amorphous Si₃N₄, surface groups: 4.3 NH₂/nm² + 4.3 NH/nm², reaction N-H* + MoCl5 → N-MoCl4* + HCl at a full inhibitor layer of phenol (bound by phenol → C6H5O* + H*; 1.7 per nm²), less one molecule per cell,, 1.16 nm² cell / r²SCAN+rVV10 (remark: not checked against measurements; its edge-sharing tetrahedra may be unusually reactive; its electronic state is in doubt; one patch of a glass that a learned potential made; the slab has a lower form) / surface reaction barrier starting from the adsorbed state 0.63 eV
Si(100)-(2×1), with one H on each dimer atom, carrying the product of Si-H* + Ru(cymene)(chd) → Si-Ru(cymene)(chd·H)*, reaction Ru(cymene)(chd·H)* + H2 → Ru(chd·H)(H2)* + cymene (with further changes of bonds), 1.18 nm² cell / optB88-vdW//r²SCAN+rVV10 (remark: not checked against measurements; a lower path may exist; the precursor's own reaction is doubtful) / surface reaction barrier starting from the adsorbed state 1.10 eV / ETS relative to the separated reactants 0.99 eV